FeGa2S4 [I-42m, #121] by r2SCAN => electron DOS effective mass 0.99 m_e, effective density of states in the conduction band at 300 K 2.5e+19 per cm³, splitting between the lowest CB and the next like-spin CB 0.55 eV, m_h 8.0 m_e, m_dh* 13 m_e, N_V (300 K) 1.2e+21 per cm³
La2As4O9 [P-1, #2] by r2SCAN => electron DOS effective mass 3.5 m_e, effective density of states in the conduction band at 300 K 1.6e+20 per cm³, energy difference between the first and second conduction bands 0.11 eV, m_h 2.5 m_e, m_dh* 5.1 m_e, N_V (300 K) 2.9e+20 per cm³
BiCuP2Se6 [R-3] by r2SCAN+rVV10 => electron DOS effective mass 0.29 m_e, effective density of states in the conduction band at 300 K 3.9e+18 per cm³, energy difference between the first and second conduction bands 0.15 eV, m_h 1.3 m_e, m_dh* 4.3 m_e, N_V (300 K) 2.2e+20 per cm³
benavidesite (Pb4MnSb6S14) by r2SCAN => electron DOS effective mass 0.82 m_e, effective density of states in the conduction band at 300 K 1.9e+19 per cm³, splitting between the lowest CB and the next like-spin CB 0.00 eV, m_h 3.6 m_e, m_dh* 3.2 m_e, N_V (300 K) 1.5e+20 per cm³
AsOCl [C2, #5] by r2SCAN+rVV10 => electron DOS effective mass 1.9 m_e, effective density of states in the conduction band at 300 K 6.4e+19 per cm³, energy difference between the first and second conduction bands 0.85 eV, m_h 1.4 m_e, m_dh* 1.6 m_e, N_V (300 K) 5e+19 per cm³
Li4ZrF8 [Pnma, #62] by r2SCAN => electron DOS effective mass 6.7 m_e, effective density of states in the conduction band at 300 K 4.3e+20 per cm³, energy difference between the first and second conduction bands 0.00 eV, m_h 4.0 m_e, m_dh* 7.5 m_e, N_V (300 K) 5.1e+20 per cm³
Sr2InReN4 [P-1, #2] by r2SCAN => electron DOS effective mass 2.3 m_e, effective density of states in the conduction band at 300 K 8.8e+19 per cm³, energy difference between the first and second conduction bands 0.29 eV, m_h 1.3 m_e, m_dh* 2.1 m_e, N_V (300 K) 7.4e+19 per cm³
K2CuFeCl6 [Fm-3m, #225] by r2SCAN+U => electron DOS effective mass 2.5 m_e, effective density of states in the conduction band at 300 K 9.8e+19 per cm³, splitting between the lowest CB and the next like-spin CB 0.18 eV, m_h 0.96 m_e, m_dh* 2.0 m_e, N_V (300 K) 7.2e+19 per cm³
Rb2ZnSbH [P21/m, #11] by r2SCAN+rVV10 => electron DOS effective mass 1.5 m_e, effective density of states in the conduction band at 300 K 4.4e+19 per cm³, energy difference between the first and second conduction bands 0.10 eV, m_h 1.1 m_e, m_dh* 6.5 m_e, N_V (300 K) 4.2e+20 per cm³
Li4RuSbO6 [C2, #5] by r2SCAN => electron DOS effective mass 24 m_e, effective density of states in the conduction band at 300 K 3e+21 per cm³, splitting between the lowest CB and the next like-spin CB 1.52 eV, m_h 13 m_e, m_dh* 14 m_e, N_V (300 K) 1.3e+21 per cm³
K2ReO4 [C2/m, #12] by r2SCAN => electron DOS effective mass 7.0 m_e, effective density of states in the conduction band at 300 K 4.7e+20 per cm³, splitting between the lowest CB and the next like-spin CB 0.00 eV, m_h 9.8 m_e, m_dh* 8.7 m_e, N_V (300 K) 6.5e+20 per cm³
LiSrSmS3 [C2/m, #12] by r2SCAN => electron DOS effective mass 0.48 m_e, effective density of states in the conduction band at 300 K 8.4e+18 per cm³, energy difference between the first and second conduction bands 0.79 eV, m_h 1.5 m_e, m_dh* 3.1 m_e, N_V (300 K) 1.4e+20 per cm³
K2EuGeSe5 [P21/c, #14] by r2SCAN+rVV10 => electron DOS effective mass 1.1 m_e, effective density of states in the conduction band at 300 K 2.9e+19 per cm³, splitting between the lowest CB and the next like-spin CB 0.00 eV, separation between the spin-up and spin-down conduction band minima 0.02 eV, m_dh* 24 m_e, N_V (300 K) 3e+21 per cm³
Fe10O11F9 [P1] by r2SCAN+U => electron DOS effective mass 2.7 m_e, effective density of states in the conduction band at 300 K 1.1e+20 per cm³, splitting between the lowest CB and the next like-spin CB 1.53 eV, m_h 1.1 m_e, m_dh* 2.4 m_e, N_V (300 K) 9.3e+19 per cm³
C28H34N8O4Se2 [P-1, #2] by r2SCAN+rVV10 => electron DOS effective mass 8.7 m_e, effective density of states in the conduction band at 300 K 6.4e+20 per cm³, energy difference between the first and second conduction bands 0.00 eV, m_h 7.4 m_e, m_dh* 6.1 m_e, N_V (300 K) 3.8e+20 per cm³
K3Na3CrBr8 [C2/m, #12] by r2SCAN+U+rVV10 => electron DOS effective mass 4.2 m_e, effective density of states in the conduction band at 300 K 2.1e+20 per cm³, splitting between the lowest CB and the next like-spin CB 2.09 eV, separation between the spin-up and spin-down conduction band minima 1.81 eV, m_h 7.8 m_e, m_dh* 4.0 m_e
Ba2Ag2ZnO2Se2 [Cmce, #64] by r2SCAN => electron DOS effective mass 0.28 m_e, effective density of states in the conduction band at 300 K 3.8e+18 per cm³, energy difference between the first and second conduction bands 1.16 eV, m_h 0.94 m_e, m_dh* 2.2 m_e, N_V (300 K) 8e+19 per cm³
Na2HfI6 [R-3, #148] by r2SCAN+rVV10 => electron DOS effective mass 5.9 m_e, effective density of states in the conduction band at 300 K 3.6e+20 per cm³, energy difference between the first and second conduction bands 0.05 eV, m_h 0.84 m_e, m_dh* 1.1 m_e, N_V (300 K) 2.8e+19 per cm³
YbGeF7 [P21] by r2SCAN => electron DOS effective mass 21 m_e, effective density of states in the conduction band at 300 K 2.4e+21 per cm³, splitting between the lowest CB and the next like-spin CB 0.00 eV, separation between the spin-up and spin-down conduction band minima 4.61 eV, m_dh* 29 m_e, N_V (300 K) 3.9e+21 per cm³
Cs3YNp2Se6 [C2/m, #12] by r2SCAN+rVV10 => electron DOS effective mass 0.72 m_e, effective density of states in the conduction band at 300 K 1.5e+19 per cm³, splitting between the lowest CB and the next like-spin CB 0.37 eV, separation between the spin-up and spin-down conduction band minima 0.26 eV, m_h 1.4 m_e, m_dh* 1.1 m_e
KNd(SO4)2 [P-1, #2] by r2SCAN => electron DOS effective mass 11 m_e, effective density of states in the conduction band at 300 K 9.4e+20 per cm³, energy difference between the first and second conduction bands 0.12 eV, m_h 13 m_e, m_dh* 12 m_e, N_V (300 K) 1.1e+21 per cm³
rhombohedral PrOF by r2SCAN => electron DOS effective mass 4.7 m_e, effective density of states in the conduction band at 300 K 2.5e+20 per cm³, energy difference between the first and second conduction bands 1.39 eV, m_h 2.6 m_e, m_dh* 7.9 m_e, N_V (300 K) 5.6e+20 per cm³
AgBiPdS3 [P212121, #19] by r2SCAN => electron DOS effective mass 1.3 m_e, effective density of states in the conduction band at 300 K 3.8e+19 per cm³, energy difference between the first and second conduction bands 0.23 eV, m_h 1.5 m_e, m_dh* 2.8 m_e, N_V (300 K) 1.2e+20 per cm³
CaZnH4 [Cmcm, #63] by r2SCAN => electron DOS effective mass 0.95 m_e, effective density of states in the conduction band at 300 K 2.3e+19 per cm³, energy difference between the first and second conduction bands 0.25 eV, m_h 0.80 m_e, m_dh* 0.98 m_e, N_V (300 K) 2.4e+19 per cm³
C28H26CuN4O6 [P-1] by r2SCAN+rVV10 => electron DOS effective mass 14 m_e, effective density of states in the conduction band at 300 K 1.4e+21 per cm³, splitting between the lowest CB and the next like-spin CB 0.80 eV, separation between the spin-up and spin-down conduction band minima 0.79 eV, m_dh* 12 m_e, N_V (300 K) 1e+21 per cm³
Ba2HfP2N6 [R-3m, #166] by r2SCAN => electron DOS effective mass 0.80 m_e, effective density of states in the conduction band at 300 K 1.8e+19 per cm³, energy difference between the first and second conduction bands 0.61 eV, m_h 0.79 m_e, m_dh* 1.0 m_e, N_V (300 K) 2.7e+19 per cm³
Cs2AmO4 [I4/mmm, #139] by r2SCAN => electron DOS effective mass 8.6 m_e, effective density of states in the conduction band at 300 K 6.4e+20 per cm³, splitting between the lowest CB and the next like-spin CB 0.20 eV, m_h 4.9 m_e, m_dh* 7.0 m_e, N_V (300 K) 4.6e+20 per cm³
K3NaPu2O6 [C2/m, #12] by r2SCAN => electron DOS effective mass 12 m_e, effective density of states in the conduction band at 300 K 1e+21 per cm³, splitting between the lowest CB and the next like-spin CB 0.09 eV, separation between the spin-up and spin-down conduction band minima 1.19 eV, m_h 2.5 m_e, m_dh* 2.6 m_e
K3AsO3Se [P21/m, #11] by r2SCAN => electron DOS effective mass 0.47 m_e, effective density of states in the conduction band at 300 K 8.2e+18 per cm³, energy difference between the first and second conduction bands 0.75 eV, m_h 10 m_e, m_dh* 9.8 m_e, N_V (300 K) 7.6e+20 per cm³
C14H11FN2OS [P-1, #2] by r2SCAN+rVV10 => electron DOS effective mass 4.7 m_e, effective density of states in the conduction band at 300 K 2.5e+20 per cm³, energy difference between the first and second conduction bands 0.04 eV, m_h 16 m_e, m_dh* 8.2 m_e, N_V (300 K) 5.9e+20 per cm³
HgICl2 [P-1, #2] by r2SCAN+rVV10 => electron DOS effective mass 2.2 m_e, effective density of states in the conduction band at 300 K 7.9e+19 per cm³, energy difference between the first and second conduction bands 1.90 eV, m_h 0.10 m_e, m_dh* 2.4 m_e, N_V (300 K) 9.3e+19 per cm³
Ag2Mg(SeO3)2 [C2/m, #12] by r2SCAN => electron DOS effective mass 1.3 m_e, effective density of states in the conduction band at 300 K 3.9e+19 per cm³, energy difference between the first and second conduction bands 2.03 eV, m_h 1.6 m_e, m_dh* 2.4 m_e, N_V (300 K) 9.5e+19 per cm³